Computed values

| compound | symmetry | system | theory | remark | result |
|---|---|---|---|---|---|
| C20H17ClN2O4 | P1 | - | rVV10 | doubtful | conduction-band effective mass 5.38 m0 |
| intermetallic MnIrCoSn | F-43m, cubic | - | DFT-r2SCAN | - | density of states within about 0.2 eV of the Fermi energy 0.271 states/eV per atom; Fermi velocity averaged over the Fermi surface 6.548 10⁵ m/s; spin polarisation of the electronic states near the Fermi level 61.79 %; maximum spin magnetic moment on a single atom 3.542 μ_B |
| intermetallic CaIr2Pb7 | I4/mmm, tetragonal | on the lattice of CaIr2In7 | r²SCAN+rVV10+SOC | - | density of states within about 0.2 eV of the Fermi energy 0.398 states/eV per atom |
| tantalum molybdenum rhenium selenide (TaMoReSe6) | Cm, monoclinic | +1.5% shear strain between [001] and [010] | HLE17 | - | theoretical direct gap Eg,dir 0.906 eV |